When Ta on Zr's site in monoclinic ZrO2 [P21/c] (charge 0, spin 1/2, about C1 symmetry, nucleus: Zr with 7 O at 2.05 to 2.28 Å, 3.44 Å from the atom with the most spin) is calculated with r²SCAN on HSE06 geometries (remark: hardly checked against measurements for such a metal; the isotropic part is numerically unsure by about 3 MHz; the isotropic part lacks core polarization; in a test radical the isotropic part was over 25% off the all-electron value), the isotropic ⁹¹Zr hyperfine coupling a is -10.7 MHz. When P on Si's site next to P on Si's site in ZrSiO4 [I41/amd] (charge +1, spin 1/2, about Cs symmetry, nucleus: Zr with 8 O at 2.18 to 2.37 Å, with the most spin) is calculated with DD-PBE0 on HSE06 geometries (remark: hardly checked against measurements for such a metal; this charge is never the stable one; much of the isotropic part may be the PAW potential's error; the isotropic part is numerically unsure by about 3 MHz; the orbital term is left out, and may be large; the isotropic part lacks core polarization), the isotropic ⁹¹Zr hyperfine coupling a is 181 MHz. We ran DD-PBE0 on HSE06 geometries on La on Hf's site next to interstitial H in HfZrO4 [Pc] (polar orthorhombic phase, Hf and Zr in alternate (001) planes, charge -1, spin 1/2, about C1 symmetry, nucleus: Zr with 7 O at 2.03 to 2.30 Å, 3.53 Å from the atom with the most spin) (remark: hardly checked against measurements for such a metal; this charge is never the stable one; much of the isotropic part may be the PAW potential's error; the isotropic part is numerically unsure by about 3 MHz; the orbital term is left out, and may be large; the isotropic part lacks core polarization) and found that its isotropic ⁹¹Zr hyperfine coupling a is -11.3 MHz. When an Y–Zr defect pair (YAl–ZrAl) in alpha-aluminium oxide (charge -1, spin 1, about C1 symmetry, nucleus: Zr with 6 O at 2.09 to 2.22 Å, part of the defect and with the most spin) is calculated with r²SCAN on HSE06 geometries (remark: hardly checked against measurements for such a metal; much of the isotropic part may be the PAW potential's error; the isotropic part is numerically unsure by about 3 MHz; the orbital term is left out, and may be large; the isotropic part lacks core polarization; in a test radical the isotropic part was over 25% off the all-electron value), the isotropic ⁹¹Zr hyperfine coupling a is 52.8 MHz. We ran DD-PBE0 on HSE06 geometries on a Zr–N defect pair (Zr(Hf)–N(i)) in monoclinic hafnium dioxide (charge 0, spin 1/2, about C1 symmetry, nucleus: Zr with 7 O at 2.05 to 2.32 Å and 1 N at 2.73 Å, part of the defect, 2.73 Å from the atom with the most spin) (remark: this charge is never the stable one; the isotropic part is numerically unsure by about 3 MHz; the isotropic part lacks core polarization) and found that its isotropic ⁹¹Zr hyperfine coupling a is 6.24 MHz.